Computed values

Crystal & Symmetry & Functional & Result \\
\hline
TaAg2 & Cmcm & DFT (r2SCAN) & ρ 12.74 g/cm³; mean NN distance 2.829 angstrom; unit-cell parameter a 8.551 angstrom; b-axis lattice constant 5.112 angstrom; c-axis lattice parameter 4.731 angstrom; mean bond length between the Ag site and its 12 nearest neighbours 2.900 angstrom \\
ordered In0.5Al1.5Ru & #123 & DFT (r2SCAN) & ρ 7.282 g/cm³; mean NN distance 2.607 angstrom; unit-cell parameter a 3.122 angstrom; c-axis lattice parameter 9.306 angstrom; mean bond length between the In site and its 14 nearest neighbours 3.029 angstrom \\
ordered LuTe0.5S0.5 & #160 & DFT (r2SCAN) & ρ 9.198 g/cm³; mean NN distance 2.755 angstrom; unit-cell parameter a 3.913 angstrom; c-axis lattice parameter 20.81 angstrom; mean radius of the first coordination shell around the lutetium site 2.802 angstrom \\
Fr2SeS2 & Cmc21 & DFT (r2SCAN) & ρ 5.185 g/cm³; mean NN distance 2.788 angstrom; unit-cell parameter a 7.882 angstrom; b-axis lattice constant 11.47 angstrom; c-axis lattice parameter 8.346 angstrom; mean shortest distance from Se to any other atom 2.232 angstrom \\
MgAs2 & P21/m & DFT (PBEsol) & ρ 4.955 g/cm³; mean NN distance 2.667 angstrom; unit-cell parameter a 4.121 angstrom; b-axis lattice constant 3.589 angstrom; c-axis lattice parameter 7.959 angstrom; angle between the a and c axes of the conventional cell 97.45 degrees \\
Ru2MoHf3 & #123 & DFT (r2SCAN) & ρ 13.35 g/cm³; mean NN distance 2.812 angstrom; unit-cell parameter a 3.242 angstrom; c-axis lattice parameter 9.859 angstrom; mean radius of the first coordination shell around the hafnium site 2.969 angstrom \\
SnPtLuLi & #216 & hybrid DFT (HSE06) & ρ 11.37 g/cm³; mean NN distance 2.864 angstrom; unit-cell parameter a 6.615 angstrom; mean bond length between the Pt site and its 8 nearest neighbours 2.864 angstrom \\
ordered Mg0.4Zn0.6Te & #160 & DFT (r2SCAN) & ρ 4.792 g/cm³; mean NN distance 2.685 angstrom; unit-cell parameter a 4.407 angstrom; c-axis lattice parameter 54.56 angstrom; mean bond length between the Te site and its 4 nearest neighbours 2.710 angstrom \\